SevenNet-l3i5+D3(BJ) (machine-learned potential) gives orthorhombic carbon dioxide in Pbcn a ΔE relative to Pa-3 of 4.79 meV atom⁻¹. MACE-MPA-0 (machine-learned potential) predicts that stishovite (silicon dioxide) has a ΔE relative to Pa-3 of -369.1 meV atom⁻¹.